Computed values

crystal & case & method & remark & average Sb nearest-neighbor distance [Å] & Sb displacement from the substitutional site [Å] & average distance from the original host atom to its nearest neighbors before substitution [Å] \\
\hline
Sb-doped 2H-WS$_2$ (P63/mmc) with 2.08% of S sites substituted (7.7×10²⁰ cm⁻³) & bulk, neutral dopants in a periodic supercell, pristine r2SCAN+rVV10 lattice constants, 3m site symmetry & r²SCAN+rVV10 & not checked against measurements & 2.730 & 0.40 & 2.409 \\